First-principles data

When Ga1 N2 Ti4 (Cmcm, orthorhombic) is calculated with r2SCAN, the shear modulus μ is 121 GPa, the modulus of elasticity in tension is 300 GPa, the Poisson's ratio is 0.24, the theoretical density is 5.56 g/cm^3, the bulk modulus B is 195 GPa and the universal elastic anisotropy (AU) is 0.26.
We ran r2SCAN+U on beta-chromium phosphate and found that its shear modulus μ is 89.0 GPa, its modulus of elasticity in tension is 219 GPa, its Poisson's ratio is 0.23, its theoretical density is 3.94 g/cm^3, its bulk modulus B is 125 GPa and its universal elastic anisotropy (AU) is 0.51.
When Cr1 Fe1 Ga2 Rh4 (P4/mmm, tetragonal) is calculated with r2SCAN, the shear modulus μ is 99.3 GPa, the modulus of elasticity in tension is 258 GPa, the Poisson's ratio is 0.30, the theoretical density is 10.1 g/cm^3, the bulk modulus B is 215 GPa and the universal elastic anisotropy (AU) is 0.48.
We ran r2SCAN on Nb1 Pt3 Ti2 (Imma, orthorhombic) and found that its shear modulus μ is 102 GPa, its modulus of elasticity in tension is 265 GPa, its Poisson's ratio is 0.30, its theoretical density is 13.7 g/cm^3, its bulk modulus B is 219 GPa and its universal elastic anisotropy (AU) is 0.91.
When Nb1 Sb1 Ti2 (P4/mmm, tetragonal) is calculated with r2SCAN, the shear modulus μ is 72.8 GPa, the modulus of elasticity in tension is 185 GPa, the Poisson's ratio is 0.27, the theoretical density is 7.11 g/cm^3, the bulk modulus B is 135 GPa and the universal elastic anisotropy (AU) is 0.18.
When Au4 Ca2 In1 Si3 (P-4m2, tetragonal) is calculated with r2SCAN, the shear modulus μ is 29.1 GPa, the modulus of elasticity in tension is 79.1 GPa, the Poisson's ratio is 0.36, the theoretical density is 8.85 g/cm^3, the bulk modulus B is 93.3 GPa and the universal elastic anisotropy (AU) is 0.21.
When Y6BiSb2Se3 (C2/m) is calculated with r2SCAN+rVV10, the shear modulus μ is 44.3 GPa, the modulus of elasticity in tension is 111 GPa, the Poisson's ratio is 0.25, the theoretical density is 6.32 g/cm^3, the bulk modulus B is 73.1 GPa and the universal elastic anisotropy (AU) is 1.3.
When C9H11ClN4 (P-1, triclinic) is calculated with r2SCAN+rVV10, the shear modulus μ is 4.0 GPa, the modulus of elasticity in tension is 10.7 GPa, the Poisson's ratio is 0.33, the theoretical density is 1.44 g/cm^3, the bulk modulus B is 10.6 GPa and the universal elastic anisotropy (AU) is 2.8.